DFT results

Ti2TaMn3 (P4/mmm) by DFT-r2SCAN => bulk modulus B0 138 GPa
Ca3Pd2Ag (Cmmm) by DFT-r2SCAN => bulk modulus B0 54 GPa
ScCuAl2 (Cmcm) by DFT-r2SCAN => bulk modulus B0 105 GPa
Zr5CBi3 (P63/mcm) by DFT-r2SCAN => bulk modulus B0 105 GPa
MgPdAgIn (F-43m) by DFT-r2SCAN => bulk modulus B0 102 GPa
HfCu2Zn4 (I4/mmm) by DFT-r2SCAN => bulk modulus B0 128 GPa
SrPtGaAl2 (I4mm) by DFT-r2SCAN => bulk modulus B0 82 GPa
Ag4ZrF10 (I4/m) by DFT-r2SCAN => bulk modulus B0 87 GPa
CsCa(CO3)F (P-62m) by DFT-r2SCAN => bulk modulus B0 54 GPa
Mn4CoZnN2 (P-6m2) by DFT-r2SCAN => bulk modulus B0 125 GPa
Sc2V3O8 (P-1) by r2SCAN+U => bulk modulus B0 188 GPa
Cu4AgBi (F-43m) by DFT-r2SCAN => bulk modulus B0 113 GPa
Ba3Lu2O5Se (P4/mmm) by DFT-r2SCAN => bulk modulus B0 79 GPa
PdSbAs (P213) by DFT-r2SCAN => bulk modulus B0 108 GPa
Mg7Mn (P-6m2) by DFT-r2SCAN => bulk modulus B0 42 GPa
Ba2P6O17 (P21) by DFT-r2SCAN => bulk modulus B0 33 GPa
LaAu2GaAl (P4/nmm) by DFT-r2SCAN => bulk modulus B0 101 GPa
Ag6SbAsS6 (R3) by DFT-r2SCAN => bulk modulus B0 32 GPa
Mn2Fe3Nb(PO4)6 (R3) by r2SCAN+U => bulk modulus B0 133 GPa
CaCu2Si (P63/mmc) by DFT-r2SCAN => bulk modulus B0 75 GPa
MgCr3(SO4)6 (R3) by r2SCAN+U => bulk modulus B0 56 GPa
TiVAl2 (I4/mmm) by DFT-r2SCAN => bulk modulus B0 115 GPa
Sr2AgAu (Amm2) by DFT-r2SCAN => bulk modulus B0 36 GPa
CuSbAsO6 (C2/c) by DFT-r2SCAN => bulk modulus B0 119 GPa
MgTiNi2Bi2 (I-42d) by DFT-r2SCAN => bulk modulus B0 100 GPa
BaSr5Zn6 (Cmmm) by DFT-r2SCAN => bulk modulus B0 27 GPa
Ba5Sb3O (I4/mcm) by r2SCAN+rVV10 => bulk modulus B0 31 GPa
Bi6MgNb3O18 (P1) by DFT-r2SCAN => bulk modulus B0 71 GPa
MgHfCu2 (P4/mmm) by DFT-r2SCAN => bulk modulus B0 91 GPa
AgSiTeO6 (C2/c) by DFT-r2SCAN => bulk modulus B0 127 GPa
Ba5GeBi2 (Pnma) by r2SCAN+rVV10 => bulk modulus B0 25 GPa
FeNiSi2 (Cm) by DFT-r2SCAN => bulk modulus B0 208 GPa